Relaxed structures from a DFT study of interstitial C near the interface of amorphous HfO2 on amorphous InGaZn4O7

They can include metastable forms and reference structures, such as a clean host or a free molecule. Learned potentials proposed many of the starting structures, and made any amorphous part.

A periodic cell (CGa11Hf40In11O157Zn44, charge +2), relaxed in r2SCAN:
264
Lattice="11 0 0 0 11 0 0 0 26.5684" pbc="T T T"
O 4.617 8.57 0.362
O 2.962 6.494 0.632
O 0.053 7.206 0.618
O 6.738 8.809 0.649
In 1.449 2.49 0.892
O 9.572 9.497 0.935
Zn 0.035 10.794 0.999
Zn 7.554 6.693 1.115
C 5.609 8.539 1.224
O 1.854 9.977 1.234
Zn 5.832 1.832 1.417
O 6.071 5.479 1.367
O 5.32 10.976 1.361
O 1.293 4.472 1.479
Zn 2.505 8.243 1.537
In 7.792 10.471 1.669
O 10.799 1.542 2.035
Zn 3.435 10.973 1.964
Zn 4.317 5.947 2.078
Zn 10.144 7.952 2.236
O 7.71 1.389 2.432
O 2.627 1.721 2.464
O 5.343 3.168 2.648
O 8.845 4.073 2.684
Zn 6.863 4.276 2.746
O 8.449 7.142 2.717
Ga 9.243 2.307 2.823
O 3.662 7.617 2.976
Zn 1.434 5.109 3.248
Zn 5.276 8.716 3.284
O 6.985 9.811 3.598
Zn 0.95 1.753 3.687
O 3.436 5.239 3.72
O 0.134 6.497 3.696
In 3.665 3.097 3.787
O 4.074 10.379 3.868
O 10.236 9.153 3.956
In 9.006 5.683 4.132
Zn 5.825 0.291 4.306
O 1.623 3.435 4.428
O 9.928 1.833 4.55
O 7.053 4.833 4.634
Zn 8.229 8.845 4.739
Ga 3.382 6.896 4.76
Ga 0.346 7.932 4.844
Zn 10.195 10.925 4.775
O 2.111 8.381 4.909
O 1.334 0.314 5.097
O 4.966 1.984 5.076
Ga 2.803 10.061 5.152
O 5.069 7.535 5.367
Zn 6.29 3.327 5.506
O 8.197 7.174 5.677
Zn 0.988 4.637 5.895
O 10.001 4.949 5.86
Zn 6.428 6.171 5.98
Zn 9.529 3.056 6.124
O 8.911 10.319 6.118
O 2.371 6.024 6.271
O 6.107 10.82 6.277
Ga 1.176 1.391 6.641
O 10.99 7.838 6.636
O 7.751 2.405 6.724
Zn 5.406 8.979 6.704
Zn 4.653 1.103 6.796
O 3.543 9.813 6.847
Ga 7.718 0.493 6.938
O 0.42 3.019 6.946
O 5.356 4.598 6.862
In 9.389 6.535 7.355
O 2.815 1.249 7.451
Zn 10.256 9.547 7.455
Zn 3.685 5.227 7.556
O 0.034 0.356 7.667
Zn 1.756 7.465 7.709
O 7.674 5.451 8.048
O 6.313 8.279 8.291
In 6.581 3.635 8.408
O 5.245 1.995 8.46
Ga 2.678 10.483 8.454
O 7.694 0.25 8.743
Zn 0.63 3.901 8.737
O 10.786 5.652 8.714
O 1.399 9.136 8.712
O 3.403 6.901 8.831
O 9.378 8.38 8.786
O 2.596 4.154 8.906
Zn 3.316 2.356 9.189
Ga 0.225 0.946 9.421
Zn 4.616 8.343 9.403
In 6.746 6.44 9.616
O 4.189 10.24 9.6
Zn 5.734 0.563 9.651
O 2.018 0.748 9.833
O 10.671 2.616 9.816
In 7.699 9.338 9.809
O 5.323 4.897 10.001
In 10.964 8.98 10.347
Zn 8.27 1.358 10.424
O 7.365 3.125 10.407
O 10.093 10.898 10.368
In 3.28 5.517 10.473
Ga 10.311 5.948 10.457
O 6.057 8.014 10.814
O 8.459 6.138 10.877
O 4.081 2.094 11.008
O 0.592 7.135 11.035
O 6.907 10.992 11.096
Zn 5.577 3.359 11.355
O 8.951 8.886 11.514
In 3.322 10.984 11.523
Zn 8.441 4.275 11.621
O 10.444 4.574 11.705
Zn 10.787 2.643 11.775
O 1.575 9.79 11.903
O 2.298 4.594 12.095
O 3.73 6.909 12.075
Zn 2.086 7.963 12.181
Zn 9.409 10.65 12.247
O 9.095 1.619 12.286
Zn 2.767 2.665 12.399
Ga 5.188 7.963 12.545
Zn 8.326 7.395 12.55
O 4.714 9.745 12.579
Zn 6.378 10.795 12.947
O 1.033 1.832 12.975
Zn 0.572 5.454 13.077
O 5.154 4.019 13.153
O 3.734 0.957 13.438
O 6.558 7.04 13.395
O 8.201 4.123 13.552
Zn 3.501 5.12 13.62
Zn 1.045 10.885 13.693
O 6.558 1.626 13.78
O 1.4 7.126 13.775
Ga 8.286 2.292 13.857
O 9.575 6.676 13.875
O 10.218 9.993 13.874
Zn 6.499 5.097 13.955
Zn 10.761 8.144 14.321
O 7.165 9.599 14.281
O 2.971 3.214 14.407
O 10.946 4.282 14.638
Zn 4.086 10.272 14.593
Hf 4.824 2.241 14.673
O 4.527 8.221 14.727
O 2.19 9.741 14.868
Hf 1.151 2.706 14.987
O 9.33 1.545 15.178
Hf 9.296 5.275 15.337
O 3.125 5.771 15.428
Hf 2.589 7.729 15.411
Hf 8.749 10.341 15.362
Hf 6.513 7.856 15.511
O 0.993 0.874 15.614
O 7.275 5.907 15.594
O 4.772 0.693 16.013
O 5.135 3.78 16.03
O 8.48 8.357 16.102
O 8.217 3.779 16.234
O 0.654 7.968 16.155
O 7.541 0.481 16.533
O 10.25 10.024 16.623
O 1.855 3.319 16.819
Hf 1.319 10.287 16.862
O 5.393 6.569 17.014
O 5.889 9.106 17.011
Hf 3.412 4.634 17.094
O 9.829 6.039 17.131
Hf 8.752 2.074 17.209
O 2.908 8.782 17.187
Hf 6.61 4.728 17.356
Hf 10.095 8.055 17.444
Hf 5.856 0.07 17.654
O 1.963 0.689 18.1
O 10.276 3.52 18.06
Hf 4.478 7.935 18.177
O 10.169 1.045 18.302
O 7.262 2.872 18.323
O 2.979 6.222 18.298
Hf 0.933 2.302 18.516
O 4.903 4.267 18.494
O 0.326 9.408 18.653
O 7.698 5.844 18.757
O 8.753 8.671 18.911
O 7.511 0.285 18.998
O 4.743 9.88 18.975
O 5.104 1.492 19.216
O 2.334 3.788 19.24
Hf 9.588 5.099 19.168
O 0.321 6.865 19.349
Hf 9.381 10.608 19.56
O 5.628 7.388 19.819
Hf 1.885 5.692 20.042
Hf 4.201 3.222 20.075
Hf 7.67 7.617 20.22
Hf 7.22 1.988 20.281
O 8.658 3.64 20.376
Hf 1.069 8.765 20.368
O 0.647 1.993 20.532
O 2.777 7.583 20.603
O 2.412 10.295 20.613
Hf 4.37 10.964 20.566
O 10.968 4.671 20.73
O 8.987 1.122 20.843
O 9.023 6.394 20.913
O 5.912 3.405 21.117
O 10.892 10.345 21.065
O 3.353 1.664 21.21
O 3.614 5.039 21.169
O 8.39 9.505 21.303
O 6.195 0.503 21.42
Hf 10.018 2.735 21.56
Hf 4.708 7.371 21.652
Hf 1.595 0.719 21.852
O 4.761 9.416 21.882
O 6.762 7.924 22.114
O 10.949 7.999 22.108
O 1.412 5.982 22.323
Hf 10.265 5.881 22.412
Hf 6.715 9.977 22.593
O 7.903 2.548 22.69
O 5.743 5.891 22.713
Hf 9.949 9.889 22.881
O 10.846 1.159 22.967
O 1.79 3.299 22.998
Hf 6.562 4.074 22.954
Hf 2.994 4.748 23.103
O 1.573 9.761 23.065
O 10.327 3.947 23.194
O 8.302 5.514 23.413
O 3.559 7.217 23.353
Hf 1.541 7.745 23.489
O 8.305 10.898 23.545
O 4.637 3.539 23.646
O 2.348 1.017 23.829
O 8.825 8.317 23.87
Hf 7.134 7.079 24.084
O 5.731 0.742 24.259
O 6.048 8.944 24.441
Hf 0.539 2.519 24.488
Hf 7.817 1.551 24.604
O 0.032 6.777 24.566
Hf 3.994 1.995 24.843
O 10.815 9.669 24.834
Zn 9.132 4.212 24.888
O 2.506 5.665 24.895
O 7.177 3.611 24.968
O 9.562 2.151 25.126
Hf 1.839 10.474 25.077
O 5.639 6.196 25.32
O 2.357 8.488 25.279
Hf 3.891 7.106 25.457
O 2.356 2.957 25.638
O 10.952 4.17 25.73
Hf 9.852 8.111 25.701
O 3.689 0.078 25.783
Hf 5.623 10.409 25.829
O 8.252 6.878 25.922
O 0.781 0.929 26.073
Zn 5.883 4.41 26.25
O 7.378 0.34 26.274
O 5.057 2.654 26.39
Hf 1.084 5.646 26.411

A periodic cell (CGa11Hf40In11O157Zn44, charge +4), relaxed in r2SCAN:
264
Lattice="11 0 0 0 11 0 0 0 26.5684" pbc="T T T"
O 4.464 8.684 0.309
O 2.939 6.572 0.678
O 0.09 7.281 0.678
In 1.436 2.483 0.885
O 6.574 8.672 0.886
Zn 7.538 6.674 1.05
Zn 1.937 8.254 0.952
O 9.451 9.49 0.976
Zn 10.882 10.864 0.967
C 5.357 8.405 1.209
O 1.73 10.079 1.199
O 6.127 5.424 1.309
O 1.298 4.483 1.444
O 5.316 10.995 1.413
Zn 5.671 1.886 1.481
In 7.637 10.517 1.69
Zn 4.303 5.753 1.898
O 10.744 1.579 2.028
Zn 3.369 10.899 2.022
O 5.027 7.864 2.302
Zn 9.964 8.016 2.294
O 7.618 1.452 2.464
O 2.583 1.727 2.472
O 5.156 3.396 2.542
O 8.811 4.094 2.717
Ga 9.196 2.318 2.829
Zn 6.84 4.275 2.762
O 8.194 7.132 2.813
Zn 1.4 5.21 3.175
O 3.373 5.565 3.582
O 0.009 6.508 3.642
Zn 0.932 1.807 3.685
Zn 6.465 7.849 3.713
O 7.129 9.742 3.676
In 3.63 3.087 3.801
O 3.947 10.519 3.893
O 10.284 9.166 3.982
In 9.007 5.654 4.185
Zn 5.746 0.054 4.283
O 1.666 3.546 4.378
O 9.96 1.881 4.543
O 2.251 8.26 4.493
O 7.023 4.901 4.651
Ga 0.442 7.914 4.769
Zn 10.265 10.971 4.789
Ga 3.465 6.839 4.925
O 5.03 2.019 4.997
Zn 8.437 8.985 4.98
O 1.301 0.27 5.091
Ga 2.768 9.975 5.123
O 5.212 7.456 5.291
Zn 6.337 3.34 5.499
O 8.256 7.208 5.686
Zn 1.029 4.655 5.911
O 10.044 4.953 5.9
Zn 9.587 3.043 6.164
Zn 6.556 6.099 6.246
O 8.998 10.414 6.188
O 2.45 6.024 6.312
O 6.073 10.794 6.284
Ga 1.231 1.35 6.647
O 0.144 7.88 6.574
Zn 4.73 1.232 6.738
O 7.771 2.415 6.729
Zn 5.359 8.966 6.736
O 3.357 9.424 6.823
O 0.523 3.008 6.92
O 5.35 4.541 6.887
Ga 7.698 0.507 6.95
O 2.901 1.063 7.352
In 9.477 6.578 7.378
Zn 10.405 9.56 7.515
O 0.065 0.396 7.689
Zn 3.721 5.189 7.653
Zn 1.894 7.569 7.719
O 7.655 5.494 7.97
O 6.301 8.21 8.251
In 6.596 3.622 8.439
Ga 2.699 10.436 8.437
O 5.248 1.988 8.461
O 7.665 0.234 8.742
Zn 0.658 3.879 8.746
O 10.786 5.61 8.718
O 9.408 8.375 8.742
O 1.349 9.173 8.74
O 2.62 4.111 8.933
O 3.427 6.882 8.856
Zn 3.349 2.323 9.218
Zn 4.648 8.313 9.448
Ga 0.257 0.948 9.452
In 6.77 6.424 9.635
O 4.205 10.209 9.56
Zn 5.74 0.546 9.666
O 2.069 0.769 9.794
O 10.687 2.616 9.825
In 7.725 9.329 9.803
O 5.342 4.886 9.992
Zn 8.288 1.351 10.432
O 7.388 3.124 10.402
In 10.972 8.981 10.413
O 10.092 10.903 10.362
In 3.29 5.503 10.511
Ga 10.346 5.931 10.466
O 6.113 8.028 10.81
O 8.486 6.122 10.857
O 4.128 2.065 11.023
O 0.629 7.12 11.017
O 6.936 10.982 11.101
Zn 5.604 3.348 11.379
O 8.982 8.87 11.498
In 3.332 10.98 11.523
Zn 8.465 4.272 11.637
O 10.465 4.572 11.722
Zn 10.796 2.644 11.792
O 1.578 9.796 11.888
O 3.752 6.947 12.023
O 2.319 4.581 12.119
Zn 2.106 7.968 12.182
O 9.1 1.627 12.29
Zn 9.392 10.655 12.253
Zn 2.789 2.647 12.418
Zn 8.339 7.389 12.551
Ga 5.202 7.975 12.56
O 4.729 9.754 12.553
O 1.045 1.823 12.975
Zn 6.381 10.804 12.951
Zn 0.568 5.46 13.107
O 5.155 4.02 13.156
O 3.734 0.952 13.442
O 6.573 7.037 13.385
O 8.199 4.125 13.554
Zn 3.5 5.085 13.657
Zn 1.037 10.888 13.702
O 6.557 1.631 13.776
O 1.404 7.135 13.765
Ga 8.285 2.295 13.864
O 9.585 6.67 13.873
O 10.213 9.992 13.866
Zn 6.498 5.101 13.956
Zn 10.759 8.147 14.329
O 7.167 9.597 14.275
O 2.971 3.2 14.428
O 10.937 4.278 14.648
Zn 4.08 10.271 14.593
Hf 4.826 2.232 14.687
O 4.528 8.222 14.697
O 2.183 9.74 14.863
Hf 1.141 2.7 14.992
O 9.324 1.543 15.182
Hf 9.288 5.277 15.346
O 3.112 5.773 15.431
Hf 2.583 7.732 15.406
Hf 8.745 10.344 15.364
Hf 6.512 7.859 15.511
O 0.986 0.873 15.623
O 7.266 5.912 15.596
O 4.762 0.685 16.015
O 5.121 3.781 16.033
O 8.473 8.358 16.104
O 8.2 3.781 16.232
O 0.649 7.952 16.156
O 7.532 0.475 16.54
O 10.252 10.017 16.614
O 1.832 3.32 16.824
Hf 1.316 10.288 16.868
O 5.374 6.57 17.008
O 5.878 9.102 17.013
Hf 3.392 4.63 17.091
O 9.813 6.039 17.144
Hf 8.733 2.078 17.207
O 2.904 8.784 17.179
Hf 6.587 4.729 17.352
Hf 10.087 8.059 17.444
Hf 5.843 0.064 17.656
O 1.95 0.69 18.114
O 10.248 3.517 18.07
Hf 4.466 7.938 18.171
O 10.147 1.04 18.3
O 7.24 2.872 18.323
O 2.954 6.223 18.297
Hf 0.911 2.301 18.513
O 4.877 4.27 18.494
O 0.316 9.413 18.652
O 7.667 5.855 18.756
O 8.739 8.675 18.916
O 7.482 0.282 19.007
O 4.724 9.879 18.978
O 5.077 1.495 19.221
O 2.306 3.79 19.243
Hf 9.553 5.102 19.159
O 0.299 6.88 19.365
Hf 9.354 10.616 19.554
O 5.593 7.389 19.835
Hf 1.87 5.703 20.021
Hf 4.168 3.218 20.065
Hf 7.637 7.625 20.211
Hf 7.187 1.989 20.277
O 8.621 3.648 20.382
Hf 1.034 8.764 20.368
O 0.614 1.995 20.534
O 2.743 7.583 20.616
O 2.382 10.289 20.635
Hf 4.337 10.967 20.563
O 10.938 4.681 20.733
O 8.955 1.124 20.846
O 8.989 6.402 20.9
O 5.878 3.419 21.105
O 10.861 10.346 21.067
O 3.319 1.665 21.213
O 3.574 5.046 21.182
O 8.354 9.512 21.317
O 6.16 0.504 21.425
Hf 9.982 2.736 21.548
Hf 4.664 7.382 21.656
Hf 1.562 0.727 21.846
O 4.73 9.42 21.887
O 6.729 7.922 22.127
O 10.897 8.007 22.134
Hf 10.233 5.874 22.377
O 1.371 5.998 22.364
Hf 6.672 9.981 22.594
O 7.853 2.547 22.69
O 5.669 5.912 22.768
Hf 6.517 4.083 22.927
Hf 9.898 9.921 22.87
O 10.802 1.156 22.971
O 1.739 3.3 22.985
Hf 2.942 4.742 23.097
O 1.527 9.774 23.102
O 10.279 3.95 23.189
O 8.257 5.53 23.395
O 3.504 7.31 23.381
Hf 1.475 7.769 23.503
O 8.252 10.911 23.544
O 4.595 3.543 23.638
O 2.304 1.033 23.834
O 8.776 8.345 23.898
Hf 7.095 7.084 24.076
O 5.668 0.747 24.269
Hf 0.472 2.532 24.477
O 5.989 8.937 24.496
Hf 7.761 1.556 24.596
O 0.007 6.804 24.633
Hf 3.941 2.009 24.83
O 7.124 3.619 24.938
Zn 9.068 4.223 24.858
O 2.514 5.67 24.925
O 10.749 9.718 24.861
O 9.497 2.171 25.125
Hf 1.775 10.522 25.093
O 5.609 6.233 25.37
Hf 3.878 7.143 25.416
O 2.237 8.492 25.363
O 2.298 2.992 25.623
O 10.878 4.198 25.723
Hf 9.804 8.153 25.695
O 3.625 0.113 25.813
Hf 5.559 10.433 25.842
O 8.252 6.871 25.913
O 0.698 0.979 26.054
Zn 5.864 4.386 26.211
O 7.345 0.291 26.262
O 5.007 2.648 26.39
Hf 1.039 5.626 26.362

A periodic cell (CGa11Hf40In11O157Zn44, charge +4), relaxed in r2SCAN:
264
Lattice="11 0 0 0 11 0 0 0 26.5684" pbc="T T T"
O 4.478 8.661 0.097
O 0.133 7.22 0.592
O 2.925 6.572 0.653
In 1.525 2.411 0.888
Zn 1.959 8.251 0.884
O 6.574 8.761 0.856
O 9.544 9.461 0.888
Zn 10.94 10.842 0.986
Zn 7.365 6.858 1.109
Zn 6.201 1.864 1.181
C 5.23 8.918 1.236
O 1.383 4.421 1.43
O 6.057 5.431 1.372
O 1.685 9.992 1.419
O 5.091 10.304 1.466
In 7.779 10.319 1.703
O 10.857 1.564 2.041
Zn 4.36 6.173 1.954
Zn 10.122 7.924 2.222
Zn 3.273 10.792 2.195
O 4.843 8.12 2.259
O 7.808 1.281 2.389
O 2.685 1.666 2.485
O 5.525 2.917 2.638
O 8.834 4.03 2.727
Zn 6.862 4.285 2.745
O 8.428 7.146 2.694
Ga 9.289 2.282 2.823
Zn 1.48 5.197 3.144
In 3.772 3.147 3.634
O 3.472 5.586 3.596
Zn 1.015 1.807 3.716
O 0.123 6.488 3.653
O 7.033 9.897 3.721
Zn 5.444 8.783 3.952
O 10.28 9.151 3.956
O 4.113 10.388 4.034
In 8.995 5.694 4.116
Zn 5.848 0.44 4.345
O 1.789 3.536 4.327
O 10.024 1.845 4.546
O 7.014 4.903 4.62
O 2.257 8.278 4.586
Ga 0.434 7.921 4.782
Zn 8.339 8.89 4.81
Zn 10.255 10.927 4.793
Ga 3.382 6.792 5.035
O 1.355 0.27 5.105
O 4.969 2.095 5.092
Ga 2.779 9.981 5.221
O 5.056 7.546 5.431
Zn 6.339 3.388 5.537
O 8.236 7.193 5.684
Zn 1.007 4.613 5.831
O 10.027 4.95 5.843
Zn 9.567 3.05 6.121
Zn 6.532 6.174 6.121
O 8.948 10.348 6.139
O 6.06 10.861 6.32
O 2.382 5.95 6.367
O 0.101 7.869 6.583
Ga 1.221 1.355 6.66
O 7.777 2.41 6.711
Zn 4.684 1.241 6.809
O 0.503 3.013 6.896
O 5.383 4.64 6.899
Zn 5.341 9.062 6.873
O 3.404 9.566 6.904
Ga 7.722 0.494 6.951
In 9.455 6.57 7.342
O 2.862 1.13 7.443
Zn 10.333 9.546 7.491
O 0.043 0.378 7.677
Zn 3.726 5.192 7.679
O 7.712 5.479 8.013
Zn 1.626 7.344 7.959
O 6.3 8.24 8.308
In 6.614 3.651 8.442
O 5.258 2.029 8.493
Ga 2.659 10.419 8.488
O 7.671 0.243 8.746
Zn 0.679 3.913 8.708
O 10.95 5.749 8.673
O 9.387 8.37 8.764
O 1.316 9.138 8.771
O 3.373 6.873 8.902
O 2.63 4.114 8.956
Zn 3.318 2.311 9.23
Ga 0.23 0.964 9.434
Zn 4.608 8.297 9.496
In 6.789 6.443 9.629
O 4.189 10.209 9.601
Zn 5.722 0.567 9.677
O 2.026 0.744 9.836
O 10.706 2.653 9.787
In 7.706 9.341 9.815
O 5.36 4.901 10.001
Zn 8.276 1.355 10.432
O 7.397 3.135 10.411
Ga 10.371 5.965 10.434
In 10.945 9.018 10.432
O 10.066 10.942 10.371
In 3.318 5.484 10.54
O 8.518 6.144 10.841
O 6.096 8.014 10.836
O 4.118 2.067 11.027
O 0.62 7.157 11.034
O 6.917 10.995 11.105
Zn 5.611 3.342 11.375
O 8.966 8.902 11.514
In 3.324 10.979 11.543
Zn 8.485 4.29 11.622
O 10.484 4.588 11.676
Zn 10.807 2.656 11.762
O 1.568 9.8 11.916
O 2.314 4.582 12.133
O 3.749 6.937 12.058
Zn 2.104 7.97 12.184
O 9.106 1.65 12.287
Zn 9.386 10.684 12.268
Zn 2.789 2.651 12.42
Zn 8.344 7.398 12.545
Ga 5.199 7.973 12.582
O 4.723 9.754 12.576
O 1.04 1.832 12.964
Zn 6.378 10.808 12.957
Zn 0.566 5.464 13.092
O 5.154 4.022 13.153
O 3.733 0.959 13.448
O 6.584 7.04 13.391
O 8.208 4.138 13.541
Zn 3.501 5.092 13.664
Zn 1.036 10.888 13.701
O 6.563 1.64 13.776
O 1.401 7.134 13.77
Ga 8.291 2.308 13.862
Zn 6.504 5.103 13.941
O 9.588 6.671 13.864
O 10.21 9.996 13.871
Zn 10.757 8.149 14.323
O 7.164 9.599 14.278
O 2.974 3.204 14.432
O 10.937 4.277 14.631
Zn 4.084 10.271 14.599
Hf 4.829 2.237 14.684
O 4.53 8.211 14.702
O 2.189 9.743 14.867
Hf 1.14 2.7 14.978
O 9.329 1.545 15.177
Hf 9.291 5.276 15.334
O 3.114 5.773 15.441
Hf 2.58 7.731 15.403
Hf 8.744 10.344 15.363
Hf 6.518 7.854 15.509
O 0.982 0.872 15.615
O 7.271 5.905 15.591
O 4.766 0.687 16.012
O 5.127 3.782 16.036
O 8.478 8.352 16.097
O 8.205 3.775 16.22
O 0.646 7.964 16.152
O 7.531 0.486 16.528
O 10.241 10.021 16.626
O 1.827 3.32 16.814
Hf 1.311 10.283 16.858
O 5.392 6.572 17.005
O 5.883 9.106 17.002
Hf 3.39 4.627 17.096
O 9.811 6.033 17.135
Hf 8.739 2.077 17.202
O 2.9 8.781 17.178
Hf 6.593 4.727 17.339
Hf 10.087 8.051 17.443
Hf 5.848 0.067 17.645
O 1.955 0.684 18.1
O 10.253 3.519 18.075
Hf 4.471 7.94 18.157
O 10.158 1.044 18.297
O 7.254 2.888 18.321
O 2.958 6.223 18.295
Hf 0.921 2.299 18.494
O 4.888 4.278 18.492
O 0.316 9.4 18.649
O 7.681 5.862 18.765
O 8.737 8.671 18.916
O 7.502 0.297 18.99
O 4.738 9.878 18.969
O 5.09 1.499 19.206
O 2.318 3.789 19.224
Hf 9.579 5.105 19.165
O 0.284 6.849 19.339
Hf 9.364 10.615 19.545
O 5.578 7.367 19.815
Hf 1.866 5.697 20.016
Hf 4.18 3.224 20.058
Hf 7.633 7.572 20.171
Hf 7.2 1.998 20.264
O 8.628 3.647 20.398
Hf 1.05 8.771 20.363
O 0.627 1.995 20.518
Hf 4.349 10.972 20.548
O 2.738 7.573 20.617
O 2.393 10.299 20.602
O 10.946 4.666 20.74
O 8.963 1.128 20.85
O 8.998 6.391 20.919
O 5.887 3.416 21.113
O 10.875 10.353 21.055
O 3.328 1.672 21.195
O 3.57 5.026 21.178
O 8.378 9.529 21.312
O 6.176 0.508 21.402
Hf 10.011 2.738 21.535
Hf 4.668 7.374 21.645
Hf 1.574 0.73 21.825
O 4.748 9.415 21.859
O 6.744 7.898 22.076
O 10.921 8.007 22.101
O 1.374 5.978 22.343
Hf 10.226 5.868 22.411
Hf 6.701 9.957 22.529
O 7.828 2.526 22.724
O 5.672 5.904 22.745
Hf 9.897 9.898 22.845
Hf 6.494 4.082 22.946
O 10.808 1.132 22.972
O 1.699 3.271 22.972
O 1.582 9.755 23.045
Hf 2.911 4.707 23.082
O 10.258 3.925 23.201
O 8.239 5.486 23.415
O 3.514 7.313 23.375
Hf 1.484 7.747 23.479
O 4.577 3.536 23.645
O 8.234 10.845 23.62
O 2.336 1.027 23.798
O 8.817 8.272 23.827
Hf 7.111 7.072 24.064
O 5.649 0.754 24.238
O 6.051 8.946 24.394
Hf 0.447 2.506 24.486
Hf 7.737 1.559 24.553
O 10.986 6.729 24.552
Hf 3.947 1.998 24.838
O 10.773 9.658 24.793
Zn 9.044 4.195 24.883
O 2.501 5.64 24.898
O 7.099 3.596 24.983
Hf 1.781 10.495 25
O 9.477 2.108 25.142
O 5.611 6.187 25.336
O 2.201 8.476 25.335
Hf 3.89 7.111 25.415
O 2.281 2.98 25.605
Hf 9.819 8.081 25.645
O 10.845 4.155 25.736
Hf 5.521 10.359 25.729
O 3.622 0.088 25.786
O 8.194 6.937 25.928
O 0.738 0.918 26.044
Zn 5.827 4.404 26.255
O 7.078 0.477 26.45
O 4.974 2.635 26.436
Hf 1.067 5.548 26.353
